Task: estimate the r2SCAN meta-GGA result for Ti2RhPtAl2 (P-6m2).
Answer: Ti 3d orbital occupancy per atom 2.9, occupied Ti 3d band centre relative to EF -1.95 eV, Rh 4d orbital occupancy per atom 8.4, occupied Rh 4d band centre relative to EF -3.01 eV, Pt 5d orbital occupancy per atom 9.0 and occupied Pt 5d band centre relative to EF -4.34 eV

Task: estimate the r2SCAN meta-GGA result for K6TlF12 (#148).
Answer: K 3p orbital occupancy per atom 6.0, centroid of the occupied K 3p PDOS (E_VBM = 0) -9.72 eV, Tl 6s orbital occupancy per atom 0.6, centroid of the occupied Tl 6s PDOS (E_VBM = 0) -4.02 eV, Tl 6p orbital occupancy per atom 0.5 and centroid of the occupied Tl 6p PDOS (E_VBM = 0) -1.92 eV

Q: What does r2SCAN+rVV10 give for As4O5Cl2 (#14)?
A: The Cl 3p orbital occupancy per atom is 5.4 and the centroid of the occupied Cl 3p PDOS (E_VBM = 0) is -2.15 eV.

Task: estimate the r2SCAN meta-GGA result for SrCa6Ni2 (Immm).
Answer: Ni 3d orbital occupancy per atom 9.1 and occupied Ni 3d band centre relative to EF -1.39 eV

Task: estimate the r2SCAN+rVV10 result for C13H16N2O4 (#4).
Answer: C 2p orbital occupancy per atom 2.7, centroid of the occupied C 2p PDOS (E_VBM = 0) -5.52 eV, H 1s orbital occupancy per atom 0.7, centroid of the occupied H 1s PDOS (E_VBM = 0) -5.81 eV, O 2p orbital occupancy per atom 4.7 and centroid of the occupied O 2p PDOS (E_VBM = 0) -3.72 eV

Task: estimate the r2SCAN meta-GGA result for VRh3Zn2 (#65).
Answer: V 3d orbital occupancy per atom 3.7, occupied V 3d band centre relative to EF -3.11 eV, Rh 4d orbital occupancy per atom 8.5, occupied Rh 4d band centre relative to EF -3.06 eV, Zn 3d orbital occupancy per atom 10 and occupied Zn 3d band centre relative to EF -7.36 eV

Task: estimate the r2SCAN+U result for CaCoFeF6 (#102).
Answer: Co 3d orbital occupancy per atom 7.1, centroid of the occupied Co 3d PDOS (E_VBM = 0) -3.41 eV, Fe 3d orbital occupancy per atom 6.1, centroid of the occupied Fe 3d PDOS (E_VBM = 0) -3.29 eV, F 2p orbital occupancy per atom 5.8 and centroid of the occupied F 2p PDOS (E_VBM = 0) -5.10 eV

Task: estimate the r2SCAN meta-GGA result for LaRhGa2 (#11).
Answer: Ga 4s orbital occupancy per atom 1.1, occupied Ga 4s band centre relative to EF -6.68 eV, Ga 4p orbital occupancy per atom 2.0 and occupied Ga 4p band centre relative to EF -2.88 eV

Task: estimate the r2SCAN+rVV10 result for AuSnTe (#198).
Answer: Au 5d orbital occupancy per atom 9.6, occupied Au 5d band centre relative to EF -5.13 eV, Sn 5s orbital occupancy per atom 1.7, occupied Sn 5s band centre relative to EF -6.99 eV, Sn 5p orbital occupancy per atom 2.3 and occupied Sn 5p band centre relative to EF -3.56 eV

Task: estimate the r2SCAN meta-GGA result for BaP3NO11 (P21/c).
Answer: Ba 5p orbital occupancy per atom 6.0, centroid of the occupied Ba 5p PDOS (E_VBM = 0) -9.52 eV, P 3p orbital occupancy per atom 1.2, centroid of the occupied P 3p PDOS (E_VBM = 0) -5.36 eV, N 2p orbital occupancy per atom 2.1 and centroid of the occupied N 2p PDOS (E_VBM = 0) -8.84 eV

Q: What does r2SCAN meta-GGA give for SrIr2GaGe (#129)?
A: The Ge 4s orbital occupancy per atom is 1.5, the occupied Ge 4s band centre relative to EF is -9.60 eV, the Ge 4p orbital occupancy per atom is 3.0 and the occupied Ge 4p band centre relative to EF is -4.05 eV.

Task: estimate the r2SCAN+rVV10 result for C20H26CdN4O12S2 (#2).
Answer: C 2p orbital occupancy per atom 2.8, centroid of the occupied C 2p PDOS (E_VBM = 0) -4.71 eV, O 2p orbital occupancy per atom 5.0, centroid of the occupied O 2p PDOS (E_VBM = 0) -2.76 eV, S 3p orbital occupancy per atom 1.2 and centroid of the occupied S 3p PDOS (E_VBM = 0) -5.66 eV

Task: estimate the r2SCAN meta-GGA result for La2MgPt3Ge4 (#115).
Answer: Ge 4s orbital occupancy per atom 1.4, occupied Ge 4s band centre relative to EF -8.91 eV, Ge 4p orbital occupancy per atom 3.0 and occupied Ge 4p band centre relative to EF -3.28 eV

Task: estimate the r2SCAN meta-GGA result for Nb8PdGe2Sb4 (I-42m).
Answer: Ge 4p orbital occupancy per atom 2.8, occupied Ge 4p band centre relative to EF -4.50 eV, Sb 5s orbital occupancy per atom 1.4, occupied Sb 5s band centre relative to EF -10.70 eV, Sb 5p orbital occupancy per atom 3.4 and occupied Sb 5p band centre relative to EF -4.14 eV

Q: What does r2SCAN meta-GGA give for UCo2Ge2 (#12)?
A: The Ge 4s orbital occupancy per atom is 1.3, the occupied Ge 4s band centre relative to EF is -9.24 eV, the Ge 4p orbital occupancy per atom is 2.8 and the occupied Ge 4p band centre relative to EF is -3.55 eV.

Task: estimate the r2SCAN meta-GGA result for Ca3LaPd2 (#26).
Answer: La 5d orbital occupancy per atom 2.4, occupied La 5d band centre relative to EF -1.70 eV, La 4f orbital occupancy per atom 0.1, occupied La 4f band centre relative to EF -1.92 eV, Pd 4d orbital occupancy per atom 9.5 and occupied Pd 4d band centre relative to EF -3.11 eV

Task: estimate the r2SCAN meta-GGA result for Na4U3TiN8 (C2).
Answer: N 2p orbital occupancy per atom 3.9 and centroid of the occupied N 2p PDOS (E_VBM = 0) -3.03 eV

Task: estimate the r2SCAN meta-GGA result for Pd8Ge2Si (C2/m).
Answer: Si 3p orbital occupancy per atom 2.7 and occupied Si 3p band centre relative to EF -4.31 eV

Q: What does r2SCAN meta-GGA give for Ca2Ir3ZnGa4 (P-4m2)?
A: The Ir 5d orbital occupancy per atom is 8.3, the occupied Ir 5d band centre relative to EF is -2.55 eV, the Zn 3d orbital occupancy per atom is 9.9, the occupied Zn 3d band centre relative to EF is -7.72 eV, the Ga 4s orbital occupancy per atom is 1.3 and the occupied Ga 4s band centre relative to EF is -6.99 eV.

Task: estimate the r2SCAN meta-GGA result for Ba4SrAu (#11).
Answer: Ba 5p orbital occupancy per atom 6.0, occupied Ba 5p band centre relative to EF -14.58 eV, Au 5d orbital occupancy per atom 9.8 and occupied Au 5d band centre relative to EF -4.58 eV

Q: What does r2SCAN meta-GGA give for ScNi6Ga6 (#71)?
A: The Ga 4p orbital occupancy per atom is 2.3 and the occupied Ga 4p band centre relative to EF is -4.01 eV.

Q: What does r2SCAN meta-GGA give for Ca2PoF2 (#139)?
A: The Po 6p orbital occupancy per atom is 5.3, the centroid of the occupied Po 6p PDOS (E_VBM = 0) is -2.12 eV, the F 2p orbital occupancy per atom is 5.8 and the centroid of the occupied F 2p PDOS (E_VBM = 0) is -6.99 eV.

Q: What does r2SCAN meta-GGA give for BaSr2BiO6 (P21/c)?
A: The Ba 5p orbital occupancy per atom is 5.9, the occupied Ba 5p band centre relative to EF is -10.32 eV, the Bi 6s orbital occupancy per atom is 1.0, the occupied Bi 6s band centre relative to EF is -7.79 eV, the Bi 6p orbital occupancy per atom is 1.1 and the occupied Bi 6p band centre relative to EF is -3.23 eV.

Q: What does r2SCAN meta-GGA give for ScF3 (Pm-3m)?
A: The Sc 3d orbital occupancy per atom is 1.0, the centroid of the occupied Sc 3d PDOS (E_VBM = 0) is -2.01 eV, the F 2p orbital occupancy per atom is 5.6 and the centroid of the occupied F 2p PDOS (E_VBM = 0) is -1.27 eV.